DFT results

## 3C-carborundum, pair made of an interstitial H atom and an Al atom occupying a Si lattice site ($\mathrm{H_{i}}$–$\mathrm{Al_{Si}}$)
DFT-HSE06 results
pairing energy for $\mathrm{Al_{Si}}^{-}$ + $\mathrm{H_{i}}^{+}$ → ($\mathrm{Al_{Si}}$-$\mathrm{H_{i}}$)$^{0}$ (positive = bound): 1.20 eV